N12 gives Be4Se3O in P-43m (-2% uniaxial strain along [110]) a frequency of the lowest Γ-point optical mode (negative values denote imaginary frequencies) of 149.8 cm^-1, a mean high-frequency relative permittivity of 5.921 and a static refractive index n(0) averaged over directions of 2.433.